Simulation summary

[BEEF-vdW] monoclinic Sr-Ca-Ag-Zn compound Sr₃Ca₃Ag₄Zn₂ (space group C2/m) (remark: doubtful: it includes the strain energy of another functional's geometry): ΔE_mix vs. Cmmm Ca₃Ag₂Zn and Cmmm Sr₃Ag₂Zn = 14.14 meV/atom